Calculated properties

SnGe11 (space group R3), Sb substituting for Sn, 1 in 4 / BEEF-vdW (remark: doubtful: it includes the strain energy of another functional's geometry) / substitution energy: 0.4 eV
Fe2NiPt (space group P4/mmm) / DFT-PBEsol / total magnetic moment per atom: 1.6 μB/atom
Al2Te3 (space group I41md), neutral Te vacancy (2-fold site), 40-atom cell / MN15-L / calculated widest band gap in the vicinity of the Fermi level: 1.926 eV / calculated HOMO-LUMO energy gap ΔEHL: 1.926 eV; vs lab value: undoped Al2Te3 (phase not stated): band gap = 2.5 eV
perovskite Ti3AlC, Bi incorporated on the Al sublattice, substituted fraction x = 1/8 / DFT-r2SCAN / substitution energy: 1.1 eV
orthorhombic MgRuAs (magnesium ruthenium arsenide) (space group Pnma, #62), neutral As self-interstitial, 24 atoms per supercell, pure elements as reference / DFT-HSE06 (remark: doubtful: it includes the strain energy of another functional's geometry) / energy of formation: 2.5 eV
orthorhombic intermetallic W2Mo (space group Cmcm, #63), (001) surface plane, 4.5 Å thick / DFT (LDA) (remark: doubtful: it includes the strain energy of another functional's geometry) / E_surf: 3.5 J m-2
CeCu2Si2, (100) film, about 8 Å thick, with Y for the outermost Ce / DFT-HSE06 / calculated bandgap: 0.0 eV
Mg3Zr2TaZn3Sn3 (space group P-1) / DFT-PBEsol / average distance between Ta and its 12 nearest neighbours: 2.956 Å
tetragonal intermetallic Ag2Cu3 (space group I4/mmm, #139), (101) surface plane, 8.2 Å thick / r²SCAN+SOC / density of states within about 0.2 eV of the Fermi energy: 0.338 states/eV per atom
MgPbSe2 (space group R3m), (11-20) surface, 8.0 Å film / sX-LDA / ionization energy: 5.2 eV
rhombohedral Co2TiSnO6 (cobalt titanium tin oxide) (space group R3, #146) / PBEsol+U (remark: doubtful: it includes the strain energy of another functional's geometry) / energy relative to the composition-weighted average of CoTiO3 and CoSnO3 in their R-3 forms: 24.00 meV per atom
monoclinic CoRhTe2Br2 (space group Pm, #6) / DFT-PBEsol (remark: doubtful) / effective mass of electrons: 0.79 m_0